| Formula | Space group | System | Functional | Remark | Result |
|---|---|---|---|---|---|
| InGa4AsSb4 | R3m, no. 160 | (11-20) surface plane, 4.3-Å-thick slab | LDA | - | calculated bandgap 1.1 eV |
| Sr2In2O5 | - | (100) film, about 14 Å thick (on the ordered crystal's own axes) | HISS | - | calculated Eg^dir 3.992 eV |
| Cr2Ag2SbS6 | C2/m, no. 12 | (010) surface plane, 5.4-Å-thick slab | HISS | - | ionization potential (IP) 5.6 eV |
| Ga5P4Sb | Cm, no. 8 | (010) surface plane, 7.9-Å-thick slab | r2SCAN | - | EA 4.0 eV |
| YIr4Ge6 | I-42m, no. 121 | - | PBEsol | - | bulk modulus B 169 GPa |
| Pd4AgO8 | C2/m, no. 12 | (110) surface plane, 10.4-Å-thick slab | AM05 | doubtful: it includes the strain energy of another functional's geometry | surface energy γ 1.0 J/m² |
| TiCoRhAl | I-4m2, no. 119 | - | optB88-vdW | - | N(E) within ~0.4 eV of EF 0.655 states/eV per atom; DOS spin polarization near EF 28.35 %; largest local magnetic moment (spin contribution) 0.758 μ_B |
| La2Rh3Al | R-3m | - | LAK | - | N(E) within ~0.4 eV of EF 0.402 states/eV per atom |
| Ca2ZnO3 | Immm, no. 71 | (100) surface plane, 9.7-Å-thick slab | r2SCAN | - | ionization potential (IP) 4.0 eV |
| B6N3P2As | P3m1 | - | v2-sregTM | - | N(E) within ~0.4 eV of EF 0.041 states/eV per atom |
| LaYS3 | P21/m | (110) surface, 10.6 Å film | r2SCAN | - | ionization potential (IP) 6.1 eV |
| 1T-TiS2 | - | substitutional Se impurity at the Ti site, sublattice concentration 1/9 | PET-OMAD-S+D3(BJ) (machine-learned potential) | - | energy of substitution 5.0 eV |